DFT-PBEsol gives LuAlMgO₄ [No. 107] a lowest optical phonon at the zone centre (negative if imaginary) of -310.8 cm⁻¹ and a mean electronic relative permittivity of 4.732.